First-principles data

Task: estimate the DD-r2SCAN result for Re on Hf's site in monoclinic HfO2 (P21/c) (net spin 3 μB at charge 0 and 2 μB at charge -1) (remark: the host also self-traps holes; such values missed their lab check).
Answer: vertical emission energy if radiative (hole capture at charge -1) 4.27 eV and vertical photoionization energy (hole release from charge 0) 6.01 eV

Task: estimate the HISS result for the vacancy-Bi pair (V_{Si}–Bi_{Si}) in Si-I (net spin 1 μB at charge 0 and 2 μB at charge -1) (remark: the spin is unsure; may be a broken-symmetry spin state; such values missed their lab check).
Answer: vertical emission energy if radiative (electron capture at charge 0) 0.22 eV, vertical photoionization energy (electron release from charge -1) 0.48 eV, vertical emission energy if radiative (hole capture at charge -1) 0.94 eV and vertical photoionization energy (hole release from charge 0) 1.20 eV